Computed values

compound  space group  system  theory  remark  result
baddeleyite-type hafnium oxide  -  C_O defect, O site, CN = 4 (Hf), d_avg = 2.20 Å, M = 1 μB (q = +1), 0 μB (q = 0), metastable at q = +1  DD-r2SCAN  one charge is never the lowest (negative U); such values missed their lab check  Eem^vert (e⁻ capture, initial q = +1) 2.00 eV; Franck-Condon photoionization energy for electron release from charge 0 4.48 eV
4H-SiC  P63mc  Cr on Si's site, on the quasi-cubic site of Si, net spin 3 μB at charge -1 and 4 μB at charge -2  HISS  such values missed their lab check  Eem^vert (e⁻ capture, initial q = -1) 0.06 eV; Franck-Condon photoionization energy for electron release from charge -2 0.86 eV; vertical emission energy for recombination of a valence band hole with the defect in charge state -2 2.82 eV; vertical excitation energy from the VBM to the defect level, initial charge state -1 3.63 eV
β-silicon nitride  P6₃/m, No. 176  Cd_Si defect, M_tot = 1 μ_B at q = +1, M_tot = 2 μ_B at q = 0  DFT-r2SCAN  the spin is unsure; a lower electronic state was found; one charge would lose its carrier to a band; such energies were too low in their lab check  Eem^vert (e⁻ capture, initial q = +1) 1.87 eV; vertical excitation energy from the VBM to the defect level, initial charge state +1 3.12 eV
diamond cubic silicon  Fd3̄m, No. 227  Se_Si-V_Si complex, M_tot = 1 μ_B at q = +1, M_tot = 2 μ_B at q = 0  HISS  the spin is unsure; such values missed their lab check  Eem^vert (e⁻ capture, initial q = +1) 0.39 eV; Franck-Condon photoionization energy for electron release from charge 0 0.87 eV; vertical emission energy for recombination of a valence band hole with the defect in charge state 0 0.55 eV; vertical excitation energy from the VBM to the defect level, initial charge state +1 1.03 eV